Simulation summary

Ni in hcp Ru at the symmetric tilt grain boundary with boundary plane (10-13) and rotation axis [1-210], one solute per 0.67 nm² of boundary area
functional: PBEsol
remark: the same calculation in r2SCAN missed its lab check
minimum segregation energy over all sites, relative to a substitutional site in bulk Ru (negative if bound): -0.45 eV

fluorine at the coincidence-lattice interface between the (0001) face of Ru and the (001) face of TiN, one solute per 1.01 nm² of interface, lattice-matched at 16:11 surface cells with a 4.3° twist, mismatch strain of 3.1% and -0.2% taken up by TiN
functional: r2SCAN
remark: not checked against measurements; an idealized interface, with no sites tried inside the TiN
minimum segregation energy over all sites, relative to a substitutional site in bulk Ru (negative if bound): -3.63 eV

Cl dopant at the coincidence-site-lattice interface between Ru(0001) and two stacked graphene sheets, a single solute atom per 0.82 nm², 13:16 in-plane cell ratio, misoriented by 13.9°, graphene strained -1%/-1%
functional: r2SCAN+rVV10
remark: not checked against measurements; an idealized interface, with no sites tried inside the graphene
minimum segregation energy over all sites, relative to a substitutional site in bulk Ru (negative if bound): -3.10 eV